trigonal SrMnTeO6 [P312], neutral missing oxygen atom, 27-atom cell, μ_i = μ_i(pure element) by r2SCAN+rVV10 -> formation energy E_f 3.41 eV
cubic Ti3NbN4 [Pm-3m], vanadium on the niobium site, substitution level 1/4 by HSE -> average DOS within approximately ±0.4 eV of the Fermi level 0.369 states/eV per atom
elpasolite Rb2NaCuF6, zinc on the copper site, substitution level 1/4 by PET-OMat-S (machine-learned potential) -> ΔE_sub -1.23 eV
L10 NiFe [P4/mmm], niobium on the nickel site, substitution level 1/16 by MACE-MPA-0 (machine-learned potential) -> ΔE_sub 0.62 eV
cubic Y3Fe4Ga4 [I-43m] by PET-OMat-S (machine-learned potential) -> lowest zone-center optical phonon frequency (negative if imaginary) 69.83 cm^-1
trigonal Ni3Cu2Al (0001) [P-3m1], film 12.3 angstroms in thickness by EAM (force field) -> γ_surf 1.51 J/m2
orthorhombic In3GaP3Sb [Amm2] by HSE -> ΔH_f -0.30 eV per atom
K2Po [Fm-3m], (111) surface, 9.6 Å film by r²SCAN -> valence band maximum below the vacuum level 3.60 eV
orthorhombic Sr2Au3Ga [Pmm2], zinc on the gallium site, substitution level 1/4 by r2SCAN+SOC -> average DOS within approximately ±0.4 eV of the Fermi level 0.491 states/eV per atom
trigonal Al2Se3 (aluminum selenide) [P3m1], nanosheet, 2-layer by r2SCAN+rVV10 -> cleaving energy 0.46 J/m2
orthorhombic Ba2SrCl6 [Immm] by PET-OMat-S (machine-learned potential) -> ΔH_f -2.72 eV per atom
TiV3 [Fm-3m], neutral V vacancy (next to 4 Ti and 4 V), 32-atom cell by SCAN -> average DOS within approximately ±0.4 eV of the Fermi level 1.504 states/eV per atom